Simulation summary

formula & space group & system & method & remark & initial-state As 3d core-level binding energy shift relative to the pristine crystal for an atom 1.6 Å from the defect center [eV] & mean initial-state As 3d binding energy shift of 3 atoms at 3.4 Å from the defect centre, relative to the pristine crystal [eV] & mean initial-state As 3d binding energy shift of 5 atoms at 3.9 Å from the defect centre, relative to the pristine crystal [eV] & mean initial-state As 3d binding energy shift of 3 atoms at 4.7 Å from the defect centre, relative to the pristine crystal [eV] \\
\hline
zinc-blende GaAs & F-43m & As on Ga's site next to O on As's site, charge +1 & r2SCAN meta-GGA & such values missed their lab check; one k-point can split like atoms by about 0.3 eV & 1.33 & 0.67 & 0.26 & 0.14 \\